F4Ir(100) surface [#43], 14.0 Å thick film; LDA; E_vac − E_CBM 7.30 eV
Ba2LaO6Ru [#148], neutral antisite La on the Ba sublattice, 30 atoms/cell; BEEF-vdW (remark: not the ground state; doubtful: the moment doesn't fit the electron count, so bands are partly filled on this k-mesh); net spin magnetization integrated over the cell 5.042 μB; highest spin moment of any atom 1.889 μB
AlC2Hf [#123]; PET-OMat-S (machine-learned potential); B0 199 GPa
Cu10In5B5Se19Br [P1]; r2SCAN+rVV10; highest spin moment of any atom 0.309 μB